First-principles data

At the HSE06 level, ScRhPd₂ [P4/mmm] shows a theoretical band-gap energy of 0.00 eV.
According to PBEsol, FrNiH [Cmcm] (on the lattice of FrPdH) has a minimum optical phonon frequency ω_min at the Γ point (imaginary modes negative) of 18.41 cm-1.